Calculated properties

4H-carborundum, complex of a Ga dopant on a Si site and an O dopant on a C site (Ga_Si–O_C), 4H polytype, charge -1, on the C site with 4 Si at 1.89 Å and the Si site with 4 C at 1.89 to 1.90 Å
functional: r2SCAN meta-GGA
Bader charge of Si (one atom 4.1 Å from the defect's centre): 2.77 e